With HSE06, we obtain for CsCd4Fe5S12 (space group P1) a calculated direct band gap of 2.17 eV. Calculations on C2O4N4S3 (space group C2/c) with HSE06+D3 yield a calculated direct band gap of 2.82 eV, a theoretical density of 2.00 g/cm3 and a formation energy with respect to competing phases of 892 meV atom⁻¹. Calculations on Cu2GeSb2S6 (space group Cm) with HSE06 yield a calculated direct band gap of 1.88 eV and a bandgap calculated with spin–orbit coupling (SOC) of 1.71 eV. Calculations on Cs4BaAu6 (space group R-3c) with HSE06 yield a calculated direct band gap of 1.56 eV and a bandgap calculated with spin–orbit coupling (SOC) of 1.53 eV. Calculations on SrCa2BiN3 (space group I-42m) with r2SCAN yield a calculated direct band gap of 1.77 eV. Calculations on Be3WO6 (space group R3) with HSE06 yield a calculated direct band gap of 5.35 eV and a bandgap calculated with spin–orbit coupling (SOC) of 5.16 eV. With r²SCANh, we obtain for Be2AlPN4 (space group I-42m) a calculated direct band gap of 5.04 eV, a theoretical density of 3.29 g/cm3 and a formation energy with respect to competing phases of -4 meV atom⁻¹. Calculations on NiTe3O8 (space group Ia-3) with HSE06+D3 yield a calculated direct band gap of 2.05 eV, a theoretical density of 6.34 g/cm3 and a formation energy with respect to competing phases of 250 meV atom⁻¹.